DFT results

| compound | case | functional | remark | result |
|---|---|---|---|---|
| Sc(C2H5)Br2 on Al/Sc-terminated Al3Sc(111) | - | rev-vdW-DF2 | - | shortest bond from adsorbate Sc to surface Al 2.81 Å; shortest bond from adsorbate Sc to surface Sc 3.51 Å; shortest bond from adsorbate Br to surface Sc 2.72 Å; shortest bond from adsorbate C to surface Sc 2.56 Å; shortest bond from adsorbate H to surface Sc 2.24 Å; longest Sc-Br bond length within the adsorbate 2.72 Å |
| Hf0.5Zr0.5O2 + 6.25 at.% Ce (cation basis), orthorhombic Pbca, antipolar | epitaxially strained to the (001) plane of the polar phase at 0% biaxial strain, in its own lowest-energy orientation, single Hf15Zr15Ce2O64 SQS | LDA | not checked against measurements | energy relative to the polar Pca21 film -10.8 meV per formula unit |
| reactant complex of the gas-phase silylation Ti(N(CH3)2)4 + SiH4 → Ti(N(CH3)2)3(SiH3) + HN(CH3)2 | spin multiplicity 1 | ωB97X-D3(BJ) | - | entropy at 298 K and 1 bar relative to the separated reactants -109.8 J/(mol K); total Hirshfeld charge on the first reactant's atoms 0.02 e |
| amorphous mixed oxide of indium, gallium and zinc in the atomic proportions 3:1:2 | In atom (bonded to 5 O at 2.05 to 2.34 Å), quenched sample no. 5, free of defects | r2SCAN with semicore states | such values missed their lab check, which had only other elements; a learned potential made the glass | quadrupole coupling C_Q of ¹¹⁵In -146 MHz |
| amorphous In-Ga-Zn oxide (In:Ga:Zn = 3:1:1) | In atom (bonded to 6 O at 2.06 to 2.35 Å), defect-free, quenched sample 2 | r²SCAN | such values missed their lab check, which had only other elements; a learned potential made the glass | quadrupole coupling C_Q of ¹¹⁵In -259 MHz; field-gradient asymmetry η 0.58 |
| gas-phase ion-pair formation e⁻ + NiCl2(NHMe2) → NiCl(NHMe2)⁺ + Cl⁻ + e⁻ | - | PBE0-D3(BJ)//ωB97X-D3(BJ) | not checked against measurements | thermochemical threshold energy at 0 K 7.39 eV |
| the first transition state in the aqueous cleavage of the B-O bond of B(OH)2-OSi(OH)3 (a cluster model of borosilicate glass) by acid hydrolysis with H3O⁺ | 3 further explicit waters, etchant at 1 mol/L, associative path; at this point: B-O forms | ωB97M-V/SMD//B3LYP-D4 | - | B-O Wiberg bond order (bond to the leaving group) 0.89; intrinsic atomic orbital charge on the central B 0.94 e; intrinsic atomic orbital charge on the leaving O -0.87 e; B-O Wiberg bond order (forming bond) 0.27 |
| Cl⁻ formation from gaseous LaCl3(AsH3) by electron-induced ion-pair dissociation, leaving LaCl2(AsH3)⁺ | - | ωB97M-V//ωB97X-D3(BJ) | not checked against measurements | thermochemical threshold energy at 0 K 7.24 eV |